| compound | system | method | remark | segregation energy from a substitutional site in bulk IrAl (negative if bound) (most stable site) [eV] |
|---|---|---|---|---|
| IrAl (CsCl prototype), Σ3 (112)[11̄0] symmetric tilt grain boundary, Mg on Al site | solute concentration at the boundary of 1 atom/0.88 nm² | PBEsol | not checked against measurements | 0.08 |